Computed values

DFT (r2SCAN) predicts that MgSc2Pd3 (space group P4/mmm) (+3.6% uniaxial strain along [110], other dimensions held) has an elastic strain energy of 12.12 meV per atom and a uniaxial stress (tension positive) of 5.921 GPa.

PET-OMAD-S (machine-learned potential) predicts that AlBN<sub>2</sub> (space group P-4m2) (under biaxial strain of +2% in the (001) plane, other dimensions fixed) has an elastic strain energy of 11.82 meV per atom and a mean in-plane stress σ<sub>∥</sub> (positive = tensile) of 11.26 GPa.